compound, case, functional, remark, result
pair of neutral P and Sb atoms in vacuum, "lowest-energy electronic solution found, classical scattering integral over the repulsive part of the pair potential, energy as ECM", scalar-relativistic CCSD(T), not checked against measurements, momentum-transfer cross section (at 100 eV) 4.17 Å²; momentum-transfer cross section (at 300 eV) 2.48 Å²; momentum-transfer cross section (at 1000 eV) 1.29 Å²
gaseous AlH(nBu), name: butylhydridoaluminium, ωB97X-D3(BJ), -, Hirshfeld charge on the Al atom 0.27 e; Hirshfeld charge on the lone H on the central Al -0.17 e; Hirshfeld charge on the butyl ligand -0.10 e; Hirshfeld spin population on the Al atom 0.79; Hirshfeld spin population on the lone H on the central Al 0.08; Hirshfeld spin population on the butyl ligand 0.14
AsH3 on an otherwise clean Ru(0001) surface, "coverage 0.99 × 10¹⁴ cm⁻², molecular state", rev-vdW-DF2, "the same calculation in r2SCAN+rVV10 missed its lab check; at best metastable, as a reacted form is lower in r2SCAN+rVV10", adsorption energy (negative if bound) -1.26 eV
gas-phase dissociation IrCp(PF3) → IrCp + PF3, -, B2GP-PLYP-D3(BJ)//ωB97X-D3(BJ), not checked against measurements; a ground state's spin is unsure, bond dissociation energy at 0 K 3.02 eV
low-density amorphous InGaZnO4 (4.75 g/cm³), "In atom (with a share of the trapped electrons; neighbours O at 2.15, 2.17, 2.19 and 2.58 Å; nearest metal Ga at 2.65 Å; 1.97 Å from the defect) at an O vacancy holding one H (charge -1; as H on metal; the missing O was bonded to 2 In and 1 Ga; nearest metals Ga at 1.9 Å, In at 2.0 Å, In at 2.2 Å, Zn at 3.3 Å and Zn at 3.4 Å)", r²SCAN ΔSCF, "not checked against measurements; a learned potential made the glass; the structure isn't a minimum in HSE06; metals trap two of the electrons, and in HSE06 such forms are almost never as stable as charge +1; without the cell's charged background, about 0.2 eV higher per unit of positive charge", core-level In 3d binding-energy shift (relative to its element's mean in the defect-free film) 0.09 eV
bare molybdenum(110), "bis(tert-butylimido)bis(dimethylamido)molybdenum adsorbed on a full inhibitor layer of butanal (bound by butanal → C4H7O* + ½ H2; 5.9 per nm²), less one molecule per cell,, 1.54 nm² periodic slab model", r²SCAN+rVV10, -, shortest distance from the molecule's H to an inhibitor's H 2.19 Å; height of the precursor's Mo above the undisturbed layer's top heavy atom 3.1 Å; net Bader charge of the adsorbed molecule 0.01 e
a shorted capacitor of wurtzite AlN (0001) between MoO2-ended SrMoO3(001) electrodes, "8 cation planes thick, cubic perovskite SrMoO3 strained to fit the film, single domain", r²SCAN+rVV10, not checked against measurements, mean out-of-plane polar cation-anion offset in the bulk 0.59 Å
intermediate complex on the reactant side of the transition state for the gas-phase insertion In(CH3)3 + SiH2 → In(SiH2CH3)(CH3)2, singlet spin state, r²SCAN-D4//ωB97X-D3(BJ), not checked against measurements, enthalpy at 298 K relative to the separated reactants -45.5 kJ/mol